According to DFT (PBEsol), C14 HfMn2 has a spin moment of Hf of 0.00 μB and a spin moment of Mn of 0.06 μB. At the vdW-DF3-opt2 level, C15 HfCo2 shows a spin moment of Hf of 0.05 μB and a spin moment of Co of 0.33 μB.